First-principles data

r2SCAN meta-GGA gives tetragonal Mn₂S₄Zr in P4₁22 an electron band mass of 0.42 m_e.

r2SCAN+rVV10 gives monoclinic BiNp₂Rb₃Te₆ in C2/m an electron band mass of 7.20 m_e.

r2SCAN+rVV10 gives tetragonal Br₅K₄Tl in I4/m an electron band mass of 0.57 m_e.

r2SCAN meta-GGA predicts that trigonal ErNb₂O₈Rb₃ in P3̄m1 has an electron band mass of 1.10 m_e.

r2SCAN meta-GGA predicts that tetragonal BaFePr₂S₅ in I4/mcm has an electron band mass of 4.80 m_e.

r2SCAN meta-GGA predicts that SrBePF in P4/nmm has an electron band mass of 0.58 m_e.

r2SCAN+U gives orthorhombic F₅K₂Ti in Pnma an electron band mass of 24.00 m_e.

r2SCAN+rVV10 predicts that monoclinic Ag₂CdS₂Se₂Sn in C2 has an electron band mass of 0.10 m_e.

r2SCAN meta-GGA predicts that rhombohedral As₃RbZn₄ in R3̄m has an electron band mass of 0.11 m_e.

r2SCAN+U predicts that Ti11O18 in P1 has an electron band mass of 3.20 m_e.

r2SCAN meta-GGA gives monoclinic AcAl₃CaO₇ in P2₁ an electron band mass of 0.45 m_e.

r2SCAN meta-GGA predicts that orthorhombic BaMoN₄Sr₂ in Pmn2₁ has an electron band mass of 1.20 m_e.

r2SCAN meta-GGA predicts that orthorhombic AsFO₃Rb₂ in Pnma has an electron band mass of 0.52 m_e.

r2SCAN+U predicts that monoclinic Mn₃O₆Rb in C2/m has an electron band mass of 2.80 m_e.

r2SCAN+U gives cubic Gd₂O₇V₂ in Fd3̄m an electron band mass of 0.61 m_e.

r2SCAN+U gives orthorhombic BaFe₄O₈Sr in Cmc2₁ an electron band mass of 39.00 m_e.

r2SCAN meta-GGA gives orthorhombic CaO₄Yb₂ in Pnma an electron band mass of 27.00 m_e.

r2SCAN+U predicts that monoclinic Br₄Cl₂Rb₂U in C2/m has an electron band mass of 14.00 m_e.

r2SCAN meta-GGA gives Cu10Fe2Sb4S13 in I-42m an electron band mass of 1.90 m_e.

r2SCAN+rVV10 predicts that monoclinic S₂Sb₂Te in C2/m has an electron band mass of 0.61 m_e.

r2SCAN meta-GGA gives hexagonal BaCdOS in P6₃mc an electron band mass of 0.29 m_e.

r2SCAN meta-GGA predicts that CsKCN2 in Cm has an electron band mass of 0.62 m_e.

r2SCAN+rVV10 gives Pb3O2(SO4) in Cmcm an electron band mass of 0.84 m_e.

r2SCAN+rVV10 gives Cu2BrCl3 in C2/m an electron band mass of 2.60 m_e.